| Formula | Case | Functional | Remark | Result |
|---|---|---|---|---|
| Si(111) with every top Si atom bearing a single H | etch step (*Si)2SiCl2 + Cl2(g) → (*Si)SiCl3 + *SiCl (Cl2 breaking the Si-Si back bond; once the site has reacted with 1 HCl), surface area of 1.15 nm² per cell | r2SCAN+rVV10 | not checked against measurements | adsorption energy before reaction (negative if bound) -0.24 eV; energy change of reaction from isolated reactants to product, best site found -2.08 eV |
| OH-terminated α-quartz SiO₂(0001) (9.7 geminal silanols/nm²) | etch step (*O)2SiF2 + H2O(g) → (*O)SiF2(OH) + *OH (H2O breaking the Si-O back bond), surface area of 1.44 nm² per cell | ωB97M-V//r2SCAN+rVV10 | not checked against measurements | adsorption energy before reaction (negative if bound) -0.68 eV; reaction energy referenced to the separated reactants -0.31 eV |